Computed values

scalar-relativistic r²SCAN predicts that an isolated pair of neutral Na and Ga atoms (lowest electronic state found, positive if the Ga end is positive) has a dipole moment μ at an interatomic distance of 1 Å of -4.01 D, a dipole moment μ at an interatomic distance of 1.1 Å of -4.14 D, a dipole moment μ at an interatomic distance of 1.2 Å of -4.26 D, a dipole moment μ at an interatomic distance of 1.3 Å of -4.35 D, a dipole moment μ at an interatomic distance of 1.4 Å of -4.42 D and a dipole moment μ at an interatomic distance of 1.5 Å of -4.48 D.

ωB97X-D3(BJ) gives gaseous CH3CH2SCH3 a magnitude of the dipole moment of 1.68 D.

scalar-relativistic r²SCAN gives an isolated pair of neutral Na and K atoms (lowest electronic state found, positive if the K end is positive) a dipole moment μ at an interatomic distance of 1.5 Å of 2.52 D, a dipole moment μ at an interatomic distance of 1.6 Å of 2.49 D, a dipole moment μ at an interatomic distance of 1.8 Å of 2.43 D, a dipole moment μ at an interatomic distance of 2 Å of 2.41 D, a dipole moment μ at an interatomic distance of 2.2 Å of 2.45 D and a dipole moment μ at an interatomic distance of 2.4 Å of 2.53 D.

PBE0-D3(BJ) predicts that gaseous YCp3 has a total dipole moment of 0.00 D, a highest occupied molecular orbital eigenvalue, ε_HOMO of -5.59 eV, a calculated E_LUMO − E_HOMO of 4.24 eV, an E_ZPVE of 661.1 kJ mol⁻¹, a S⦵(298 K) of 484 J/(mol K) and a harmonic wavenumber of the strongest infrared band of 793 cm^-1.

scalar-relativistic r²SCAN gives a pair of neutral Li and Mn atoms in vacuum (lowest electronic state found, positive if the Mn end is positive) a dipole moment μ at an interatomic distance of 0.07 Å of 1.14 D, a dipole moment μ at an interatomic distance of 0.1 Å of 1.15 D, a dipole moment μ at an interatomic distance of 0.125 Å of 1.10 D, a dipole moment μ at an interatomic distance of 0.15 Å of 1.82 D, a dipole moment μ at an interatomic distance of 0.2 Å of 1.79 D and a dipole moment μ at an interatomic distance of 0.25 Å of 1.78 D.

ωB97X-D3(BJ) gives gaseous RhHCl2(PF3)2 a magnitude of the dipole moment of 5.29 D.

ωB97M-V without VV10//ωB97X-D3(BJ) gives gaseous C2F4 (name: tetrafluoroethylene) a permanent electric dipole moment of 0.00 D and a rotationally averaged electronic polarisability in the static limit of 4.42 Å³.

PBE0-D3(BJ) gives gaseous TeMe(NCO) a total dipole moment of 3.48 D, a highest occupied molecular orbital eigenvalue, ε_HOMO of -6.19 eV, a calculated E_LUMO − E_HOMO of 4.28 eV, an E_ZPVE of 130.3 kJ mol⁻¹, a S⦵(298 K) of 351 J/(mol K) and a harmonic wavenumber of the strongest infrared band of 2340 cm^-1.

ωB97X-D3(BJ) gives gaseous GaH(CH3)2 a magnitude of the dipole moment of 0.68 D.

ωB97M-V without VV10//ωB97X-D3(BJ) gives gaseous SnF4(NCMe) (name: (acetonitrile)tetrafluorotin) a permanent electric dipole moment of 9.74 D.

scalar-relativistic r²SCAN gives an isolated pair of neutral Fe and Y atoms (lowest electronic state found, positive if the Y end is positive) a dipole moment μ at an interatomic distance of 1.2 Å of 3.06 D, a dipole moment μ at an interatomic distance of 1.3 Å of 3.18 D, a dipole moment μ at an interatomic distance of 1.4 Å of 3.14 D, a dipole moment μ at an interatomic distance of 1.5 Å of 3.03 D, a dipole moment μ at an interatomic distance of 1.6 Å of 2.96 D and a dipole moment μ at an interatomic distance of 1.8 Å of 1.97 D.

scalar-relativistic r²SCAN gives an isolated pair of neutral S and W atoms (lowest electronic state found, positive if the W end is positive) a dipole moment μ at an interatomic distance of 1.2 Å of -0.87 D, a dipole moment μ at an interatomic distance of 1.3 Å of -0.48 D, a dipole moment μ at an interatomic distance of 1.4 Å of 0.13 D, a dipole moment μ at an interatomic distance of 1.5 Å of 0.52 D, a dipole moment μ at an interatomic distance of 1.6 Å of 0.81 D and a dipole moment μ at an interatomic distance of 1.8 Å of 1.34 D.

PBE0-D3(BJ) gives gaseous BCl2I a total dipole moment of 0.11 D, a highest occupied molecular orbital eigenvalue, ε_HOMO of -7.91 eV, a calculated E_LUMO − E_HOMO of 5.86 eV, an E_ZPVE of 17.8 kJ mol⁻¹, a S⦵(298 K) of 319 J/(mol K) and a harmonic wavenumber of the strongest infrared band of 845 cm^-1.

PBE0-D3(BJ) predicts that gaseous SiCl2(CH3)2 has a dipole moment (magnitude) of 2.41 D, an orbital energy of the HOMO, ε_HOMO of -8.64 eV, a calculated frontier orbital energy gap of 8.30 eV, a zero-point energy, E_ZPE of 203.6 kJ mol⁻¹ and a standard absolute entropy, 298 K of 359 J/(mol K).

ωB97M-V without VV10//ωB97X-D3(BJ) predicts that gaseous Mg(thd)2 (name: bis(2,2,6,6-tetramethyl-3,5-heptanedionato)magnesium) has a permanent electric dipole moment of 0.03 D.

rev-vdW-DF2 predicts that gaseous W4Cl16S4 (from the crystal with space group P21/c, 2 formula units per primitive cell) has a dipole moment magnitude of 0.00 D, a lowest harmonic vibrational frequency of 4 cm^-1, a mean distance between bonded tungsten and sulfur atoms of 2.100 angstrom and a mean distance between bonded tungsten and chlorine atoms of 2.485 angstrom.